Simulation summary

DFT-HSE06 gives rhombohedral C6H12PN3S (space group R3m, rhombohedral) a calculated smallest valence-to-conduction band separation at the same k-point of 5.73 eV and a calculated E_gap with SO coupling of 5.51 eV.

DFT-r2SCAN gives monoclinic CoSnY (space group C2/m, monoclinic) an ω_p of 2.64 eV, an rms Fermi velocity ⟨v_F²⟩^(1/2) of 3.17 ×10⁵ m/s, an electrical resistivity times electron MFP of 25.9 ×10⁻¹⁶ Ω m², a lowest plasma frequency ω_p of 2.38 eV, a maximum plasma energy ħω_p of 2.79 eV and a ρ × λ (best axis) of 24.6 ×10⁻¹⁶ Ω m².

DFT-r2SCAN predicts that tetragonal Ir9PtRh2 (space group P4/mmm, tetragonal) has a volume of 14.2 A^3/atom.

r2SCAN+rVV10 predicts that the Mössbauer hyperfine parameters of 121Sb in monoclinic BiSbSr2Zn (space group P21/m, monoclinic) has an antimony isomer shift referenced to InSb of 1.21 mm/s, an electric quadrupole interaction parameter eQV_zz for antimony of -9.13 mm/s, an antimony electric field gradient (V_zz) of 20.8 ×10²¹ V/m² and a η of the EFG at Sb of 0.51.

r2SCAN+rVV10 gives monoclinic Se5SnY5 (space group C2/m, monoclinic) (remark: metallic, and in good metals electrons carry most of the heat) a Pugh ratio (K/G) of 1.54, a longitudinal sound velocity of 4.67 km s⁻¹, a transverse speed of sound of 2.76 km s⁻¹, a mean sound velocity v_m of 3.05 km s⁻¹, a characteristic Debye temperature Θ of 303 K and an amorphous limit of the lattice thermal conductivity of 0.63 W m-1 K-1.

DFT-r2SCAN gives monoclinic AuNaS3 (space group C2/c, monoclinic) a conduction-band effective mass of 0.59 mₑ.

DFT-r2SCAN predicts that tetragonal AuCa2Ge (space group P4/mmm, tetragonal) has an imaginary part of the dielectric constant due to interband transitions at 0.5 eV of 19, an imaginary part of the dielectric constant due to interband transitions at 0.75 eV of 40, an imaginary part of the dielectric constant due to interband transitions at 1 eV of 53, an imaginary part of the dielectric constant due to interband transitions at 1.25 eV of 35, an imaginary part of the dielectric constant due to interband transitions at 1.5 eV of 23 and an imaginary part of the dielectric constant due to interband transitions at 2 eV of 8.4.

DFT-r2SCAN gives tetragonal Ag3Al4Sr2Zn (space group P-4m2, tetragonal) a reflectance (λ = 450 nm) of 58 %, a reflectance (λ = 550 nm) of 71 %, a reflectance (λ = 633 nm) of 67 % and a reflectance (λ = 650 nm) of 67 %.

DFT-r2SCAN predicts that tetragonal RuTi2V (space group P4/mmm, tetragonal) has a density of states at the Fermi level of 0.70 per eV per atom.

DFT-r2SCAN predicts that tetragonal Hf2MgPd2 (space group P4/mbm, tetragonal) has a Hf 5d orbital occupancy per atom of 3.1, a Hf 5d-band center vs. E_F (occupied states) of -2.30 eV, a Pd 4d orbital occupancy per atom of 9.2 and a Pd 4d-band center vs. E_F (occupied states) of -4.05 eV.

DFT-HSE06 gives orthorhombic PPdTe (space group Pbcn, orthorhombic) a calculated smallest valence-to-conduction band separation at the same k-point of 0.91 eV, a calculated E_gap with SO coupling of 0.92 eV and a calculated direct band gap with SOC of 0.93 eV.

DFT-r2SCAN gives chalcomenite (CuSeO3·2H2O) a m_h* along c of 5.8 mₑ, a m_h* (∥ a) of 35 mₑ and a m_h* (∥ b) of 45 mₑ.